DFT results

the study of a defect (r²SCAN+rVV10, against HSE06's band edges, with one trapped carrier's self-interaction removed) predicts that Sb on Se's site in BaSrSn2Se4 (space group P2) has a defect formation energy (DFE) with EF at the center of the band gap, under defect-favoring growth conditions of 0.52 eV.
r²SCAN+rVV10 gives In₃Te₂ (space group R3̄m, no. 166) a modulus of elasticity in shear of 21 GPa and a tensile modulus of 52 GPa.
G0W0 from r²SCAN (with r²SCAN's spin-orbit coupling added) gives Ga₃SbO₆F₂ (space group Cmmm, no. 65) a theoretical direct bandgap Eg,dir (G0W0 with SOC) of 4.25 eV and a theoretical direct QP gap minus fundamental QP gap (G_0W_0, SOC included) of 0.00 eV.
r²SCAN gives CuTi₃N₂ (space group P6₃/mmc, no. 194) a theoretical band gap of 0.00 eV.